Simulation summary

polar orthorhombic (Pca21) HfO2 with La on 6.25% of the cation sites and Ta on 6.25% of the cation sites, clamped to the polar phase's (001) plane at 0% biaxial strain, in its own lowest orientation, one quasi-random Hf28La2Ta2O64 cell; r²SCAN+rVV10; effective coordination number of lanthanum: 6.8; average bond distance of La to its bonded neighbors: 2.368 angstrom; effective coordination number of hafnium: 6.7; average bond distance of Hf to its bonded neighbors: 2.134 angstrom; effective coordination number of tantalum: 6.5; average bond distance of Ta to its bonded neighbors: 2.045 angstrom